Simulation summary

Q: What does r2SCAN meta-GGA give for Fr2KAlCl6 (110) (space group Fm-3m) (15.0 Å film)?
A: The ionization potential is 6.53 eV.

Q: What does r2SCAN+D3(BJ)-ATM give for a two-dimensional crystal of CuC4N2H4Cl2 (space group C2/m) (1 layer)?
A: The ionization potential is 5.87 eV.